## tetragonal Tl2NbOF5 (space group No. 107)
r2SCAN+rVV10 shifted to the HSE06 gap results
onset of direct absorption at 1 per μm: 5.24 eV
computed onset above band gap: 0.45 eV
onset of direct absorption at 10 per μm: 5.73 eV
direct absorption at 589 nm: 0.00 per μm
efficiency of an ideal solar cell 0.5 μm thick by direct absorption: 0.0 %

## tetragonal SrMnBi2 (space group No. 139)
r2SCAN+rVV10 results
electrons per atom (filled shells, Mn 3d): 5.5
band centre from the Fermi level (filled shells, Mn 3d): -3.88 eV
electrons per atom (filled shells, Bi 6s): 1.8
band centre from the Fermi level (filled shells, Bi 6s): -10.93 eV
electrons per atom (filled shells, Bi 6p): 4.1
band centre from the Fermi level (filled shells, Bi 6p): -2.43 eV

## monoclinic C4H14ClErO9 (space group No. 15)
r2SCAN+rVV10 results
elastic constant (C44): 13.0 GPa
elastic constant (C55): 16.1 GPa
elastic constant (C66): 28.4 GPa
elastic constant (C15): -1.2 GPa
elastic constant (C25): 9.5 GPa
elastic constant (C35): -8.0 GPa

## tetragonal NbNi7As2 (space group No. 139)
DFT (r2SCAN) results
width of hyperbolic range: 0.00 eV
mean interband ε2 from 800 to 2500 nm: 53